First-principles data

PBEsol+DMFT gives orthorhombic Cu2PbO3 (Cmmm, No. 65) (at the lattice parameters of BaCu2O3) a computed bandgap energy of 1.06 eV.

DFT (r2SCAN) gives hexagonal CoTe (P63/mmc, No. 194) a computed bandgap energy of 0.00 eV.